formula & space group & functional & remark & heat of formation [eV per atom] & lab value \\
\hline
rhombohedral Cu$_{4}$CaP$_{2}$ & R$\bar{3}$m & MACE-MPA-0 (machine-learned potential) & - & -0.42 & - \\
Li2HfO3 & C2/m & SevenNet-l3i5 (machine-learned potential) & - & -2.80 & Li2HfO3 (monoclinic, C2/c): formation enthalpy -1774 kJ/mol (298 K) \\
Sc2TeSe & P-6m2 & rev-vdW-DF2 & doubtful: it includes the strain energy of another functional's geometry & -1.41 & - \\
trigonal MgKPCl$_{6}$ & P312 & PBEsol+D3 & - & -1.43 & - \\